First-principles data

crystal	symmetry	case	functional	remark	result
cubic perovskite SrNbO3	Pm-3m	-	TM	-	density of states within about 0.2 eV of the Fermi energy 0.247 states/eV per atom
FePt6In	P4/mmm	-	DFT (LDA)	-	density of states within about 0.2 eV of the Fermi energy 0.847 states/eV per atom; electron spin polarization in an energy window around EF 0.39 %; highest spin moment of any atom 3.079 Bohr magnetons
Ba2NbMoO6	Fm-3m	at 10 GPa	vdW-DF2	not the ground state	density of states within about 0.2 eV of the Fermi energy 0.365 states/eV per atom; electron spin polarization in an energy window around EF 16.08 %
TiV2NiSi2	R-3m	(0001) in-plane biaxial strain of -4.5%, no out-of-plane cell relaxation	DFT (PBEsol)	doubtful: the average over energy may be far from the value at the Fermi level itself, and can even change the other way	density of states within about 0.2 eV of the Fermi energy 1.028 states/eV per atom
Pd4NiAuSn2	Pmmm	-	DFT (PBEsol)	-	density of states within about 0.2 eV of the Fermi energy 0.457 states/eV per atom
Hf3Ga2	P4/mbm	-	DFT (LDA)	-	density of states within about 0.2 eV of the Fermi energy 0.976 states/eV per atom
Pt5IrGe3	Amm2	-	vdW-DF2	-	density of states within about 0.2 eV of the Fermi energy 0.446 states/eV per atom
TiNi3SiGe	P-6m2	-	optB88-vdW	-	density of states within about 0.2 eV of the Fermi energy 0.707 states/eV per atom
1T-VTe2	P-3m1	+0.5% uniaxial strain along [0001]	rev-vdW-DF2+SOC	-	density of states within about 0.2 eV of the Fermi energy 0.742 states/eV per atom; highest spin moment of any atom 0.803 Bohr magnetons; maximum on-site orbital magnetic moment (absolute value) 0.011 Bohr magnetons
Co2PtPdSi2	P-4m2	-	DFT (PBEsol)	-	density of states within about 0.2 eV of the Fermi energy 0.572 states/eV per atom; Hill shear modulus 73.35 GPa; Young's modulus (Voigt–Reuss–Hill average) 196.8 GPa; C11 299.1 GPa; C12 186.8 GPa; C13 135.5 GPa
ZnIr2Ge	Fm-3m	-	HSE12s	-	density of states within about 0.2 eV of the Fermi energy 0.184 states/eV per atom; average vF 4.633 10⁵ m/s
Au2InSb	P4/mmm	-	optB88-vdW	-	density of states within about 0.2 eV of the Fermi energy 0.423 states/eV per atom; average vF 9.926 10⁵ m/s